{"formula": "aqueous oxidation of the Si-H bond of Si-H at a corner of a ten-atom cage cut from silicon and capped with H, as on a (111) face (a cluster model of silicon) by HO2⁻", "case": "1 M etchant, +3 explicit H2O, multi-step oxidation", "xc": "ωB97M-V/SMD//B3LYP-D4", "remark": "this method missed its lab check; probably too high, as this functional overestimates saddles with a long O-O bond", "relative Gibbs energy of TS2 at 25 °C (forming H–O, breaking Si–H and O–O, separated reactants = 0) [kJ/mol]": 86.9}
{"formula": "aqueous cleavage of the Si-Si bond of SiH3-SiH3 (a cluster model of silicon) by HO2⁻ (keeping its O-O bond)", "case": "3 extra explicit H2O, [etchant] = 1 M, associative pathway", "xc": "DLPNO-CCSD(T)/CBS//B3LYP-D4 plus ωB97M-V/SMD solvation", "remark": "this method missed its lab check; no saddle was found, so a constrained structure stands in for it", "G(TS2) − G(separated reactants) for the Si–Si bond-breaking step at 25 °C [kJ/mol]": 58.2}
{"formula": "wet-etch reaction in which liquid water breaks the Ge-Ge bond of germanium modeled as a GeH2(GeH3)-GeH3 cluster", "case": "3 additional explicit water molecules, pure water, direct pathway without an adduct", "xc": "PBE0-D3(BJ)/SMD//B3LYP-D4", "remark": "this method missed its lab check; in ωB97M-V/SMD it lies below a neighboring minimum, so is no barrier from that side", "relative Gibbs energy of TS2 (hydrogen transfer, 25 °C, separated reactants as zero) [kJ/mol]": 147.2}
{"formula": "aqueous-phase Si–Si bond scission by water (aided by NH3) in the Si(SiH3)2(OH)-SiH3 cluster model of Si", "case": "3 extra explicit H2O, [etchant] = 1 M, associative pathway", "xc": "ωB97M-V/C-PCM//B3LYP-D4", "remark": "this method missed its lab check; no saddle was found, so a constrained structure stands in for it", "G(TS2) − G(separated reactants) for the Si–Si bond-breaking step at 25 °C [kJ/mol]": 75.1}